At the Stillinger-Weber (force field) level, ordered Cd₀.₅Zn₀.₅Se₀.₅Te₀.₅ (space group R3m) shows a wavenumber of the lowest-lying optical phonon at the Brillouin zone centre (negative if imaginary) of 69.04 cm-1.